DFT results

Al(CH3)2Cl/IrO2(110) (clean surface), molecular adsorbate, areal density 0.83 nm⁻² | r2SCAN+rVV10 (remark: this method missed its lab check; the thin slab distorts; at best metastable, as a reacted form is lower in r2SCAN+rVV10) | energy of adsorption from one-half of an isolated [(CH3)2AlCl]2 molecule -2.75 eV
atomic P on the Cu(111) surface, 2.0 P atoms/nm², most stable site | rev-vdW-DF2 (remark: this method missed its lab check on pure metals) | E_ads(P) vs. PH3(g) − 3/2 H2(g) (exothermic if < 0) -0.41 eV
AlCl3 adsorbed on amorphous SiO2 with 2.1 OSiMe3 and 2.1 OH per nm², molecular adsorbate, areal density 0.69 nm⁻² | RPBE-D3//r2SCAN+rVV10 (remark: not checked against measurements; distant slab atoms move, so it may depend on the cell's size; one small patch, and a learned potential made the glass; the surface is metastable, as it has a lower form) | adsorption energy with respect to 1/2 Al2Cl6(g) -0.72 eV
AlMe2Cl adsorbed on bare tetragonal SrTiO3(001), TiO2-ended, coverage 0.83 per nm², intact | rev-vdW-DF2//r2SCAN+rVV10 (remark: not checked against measurements; partly dissociated, with a bond stretched by over 18%; the real surface's reconstruction is left out; at best metastable, as a reacted form is lower in r2SCAN+rVV10) | energy of adsorption from one-half of an isolated [(CH3)2AlCl]2 molecule -1.72 eV
AlMe3 adsorbed on bare β-Si3N4(0001), molecular adsorbate, areal density 0.67 nm⁻² | rev-vdW-DF2//r2SCAN+rVV10 (remark: not checked against measurements; the surface is metastable, as it has a lower form; at best metastable, as a reacted form is lower in r2SCAN+rVV10) | adsorption energy with respect to half a free trimethylaluminium dimer -2.17 eV
atomic H on the Si-terminated TaSi2(10-12) surface, 1.0 H atoms/nm², most stable site | RPBE on rescaled rev-vdW-DF2 geometries (remark: the same calculation in rev-vdW-DF2 missed its lab check on pure metals) | adsorption energy of H relative to ½ H2(g) (negative = exothermic) -0.21 eV
AlMe3 adsorbed on hydroxylated monoclinic HfO2(001), with 7.6 bridging OH per nm², molecular adsorbate, areal density 0.95 nm⁻² | ωB97M-V//r2SCAN+rVV10 (remark: not checked against measurements) | adsorption energy with respect to half a free trimethylaluminium dimer -1.33 eV
AlMe2Cl adsorbed on Si0.5Ge0.5(100)-(2×1), with one H on each dimer atom, molecular adsorbate, areal density 0.82 nm⁻² | rev-vdW-DF2//r2SCAN+rVV10 (remark: not checked against measurements; one random arrangement of the alloy) | energy of adsorption from one-half of an isolated [(CH3)2AlCl]2 molecule 0.04 eV
AlMe2Cl adsorbed on bare monoclinic WO3(001), molecular adsorbate, areal density 0.92 nm⁻² | ωB97M-V//r2SCAN+rVV10 (remark: not checked against measurements; at best metastable, as a reacted form is lower in r2SCAN+rVV10) | energy of adsorption from one-half of an isolated [(CH3)2AlCl]2 molecule -0.97 eV
AlMe3 adsorbed on fluorinated wurtzite ZnO(0001), with 5.6 bridging F per nm², molecular adsorbate, areal density 0.92 nm⁻² | rev-vdW-DF2//r2SCAN+rVV10 (remark: not checked against measurements; the slab has an unscreened polarization field; at best metastable, as a reacted form is lower in r2SCAN+rVV10; a bond of the surface opens) | adsorption energy with respect to half a free trimethylaluminium dimer -1.16 eV
atomic O on the Si-terminated tetragonal MoSi2(112) surface, 1.2 O atoms per nm², energetically preferred site | r2SCAN+rVV10 on rescaled rev-vdW-DF2 geometries (remark: the same calculation in rev-vdW-DF2 missed its lab check on pure metals) | oxygen chemisorption energy (gas reference: H2O minus H2, exothermic negative) -1.00 eV
one H2 molecule on free-standing monolayer 1H-WS2 with two S vacancies, one in each face and as close as they can be | r2SCAN+rVV10 (remark: r2SCAN+rVV10 missed its lab check on the few such cases measured; the molecule can also react with the sheet) | energy of physisorption (negative if energetically favourable) -0.067 eV
AlMe3 on Br-terminated Si(100)-(2×1) with one Br per dimer atom, molecular adsorbate, areal density 0.85 nm⁻² | r2SCAN+rVV10 (remark: not checked against measurements; at best metastable, as a reacted form is lower in r2SCAN+rVV10) | adsorption energy with respect to half a free trimethylaluminium dimer 0.12 eV
clean (10-10) surface of AlN, reaction GaH(g) → GaH* (adsorption of a growth species), lateral cell area of 1.23 nm² | r2SCAN+rVV10 (remark: not checked against measurements) | E_ads (negative for exothermic adsorption) -2.53 eV
AlMe3 adsorbed on fluorinated α-Al2O3(0001), with 5.1 terminal F and 5.1 bridging F per nm², molecular adsorbate, areal density 0.73 nm⁻² | rev-vdW-DF2//r2SCAN+rVV10 (remark: not checked against measurements; partly dissociated, with a bond stretched by over 18%; at best metastable, as a reacted form is lower in r2SCAN+rVV10) | adsorption energy with respect to half a free trimethylaluminium dimer -1.04 eV
single O2 molecule on freestanding graphene with a pore formed by removing one six-carbon ring and substituting O for the 6 edge atoms | RPBE-D3(0) on r2SCAN+rVV10 geometries (remark: r2SCAN+rVV10 missed its lab check on the few such cases measured) | adsorption energy (in its physisorption well on the way out, negative if bound) -0.092 eV | adsorption energy (in its physisorption well on the way in, negative if bound) -0.106 eV | energy at the minimum within the aperture relative to the separated gas and sheet -0.090 eV
clean (11-20) surface of InN, reaction GaCl(g) → GaCl* (adsorption of a growth species), lateral cell area of 1.40 nm² | HSE06-D3(BJ)//r2SCAN+rVV10 (remark: not checked against measurements) | E_ads (negative for exothermic adsorption) -2.47 eV
AlMe3 adsorbed on a free monolayer of MoS2, molecular adsorbate, areal density 0.72 nm⁻² | r2SCAN+rVV10 (remark: not checked against measurements) | adsorption energy with respect to half a free trimethylaluminium dimer 0.02 eV
AlMe3 adsorbed on bare Ge(111), with adatoms and rest atoms (2×2), molecular adsorbate, areal density 0.60 nm⁻² | r2SCAN+rVV10 (remark: this method missed its lab check; at best metastable, as a reacted form is lower in r2SCAN+rVV10) | adsorption energy with respect to half a free trimethylaluminium dimer -0.40 eV
amorphous InGaZnO4 bearing 6.9 OH per nm², with adsorbed AlCl3, molecular adsorbate, areal density 0.86 nm⁻² | HSE06-D3//r2SCAN+rVV10 (remark: not checked against measurements; one small patch, and a learned potential made the glass; the surface is metastable, as it has a lower form; a bond of the surface opens) | adsorption energy with respect to 1/2 Al2Cl6(g) -2.20 eV
clean GaAs(001)-β2(2×4), reaction P2(g) → P2* (adsorption of a growth species), lateral cell area of 2.55 nm² | rev-vdW-DF2//r2SCAN+rVV10 (remark: not checked against measurements) | E_ads (negative for exothermic adsorption) -1.02 eV
one H2O molecule on free-standing monolayer 1H-WSe2 with two Se vacancies, one in each face and as close as they can be | rev-vdW-DF2 on r2SCAN+rVV10 geometries (remark: r2SCAN+rVV10 missed its lab check on the few such cases measured; the molecule can also react with the sheet) | energy of physisorption (negative if energetically favourable) -0.249 eV
AlMe2Cl adsorbed on hydroxylated hexagonal La2O3(0001), with 10.0 OH per nm², molecular adsorbate, areal density 0.83 nm⁻² | ωB97M-V//r2SCAN+rVV10 (remark: not checked against measurements; one of several forms of this termination; the surface is metastable, as it has a lower form) | energy of adsorption from one-half of an isolated [(CH3)2AlCl]2 molecule -2.11 eV
surface-bound atomic carbon on iridium (111), 1.7 C atoms per nm², energetically preferred site | RPBE on rescaled rev-vdW-DF2 geometries (remark: the same calculation in rev-vdW-DF2 missed its lab check on pure metals) | E_ads = E(slab + C) − E(slab) − [E(CH4, gas) − 2 E(H2, gas)] 1.74 eV
clean C54-TiSi2(001) with adsorbed AlCl3, molecular adsorbate, areal density 0.64 nm⁻² | r2SCAN+rVV10 (remark: not checked against measurements; the thin slab distorts; the surface is metastable, as it has a lower form; at best metastable, as a reacted form is lower in r2SCAN+rVV10; a bond of the surface opens) | adsorption energy with respect to 1/2 Al2Cl6(g) -2.30 eV
one NH3 molecule on free-standing monolayer h-BN with a triangular nine-atom hole (six B and three N) whose 9 rim atoms each carry one H | rev-vdW-DF2 on r2SCAN+rVV10 geometries (remark: r2SCAN+rVV10 missed its lab check on the few such cases measured) | energy of physisorption (negative if energetically favourable) -0.410 eV
H-terminated GaP(001)-(2×2), reaction P2(g) → P2* (adsorption of a growth species), one H on each dimer, 1.18 nm² cell | HSE06-D3(BJ)//r2SCAN+rVV10 (remark: not checked against measurements) | adsorption energy (negative if bound) -0.80 eV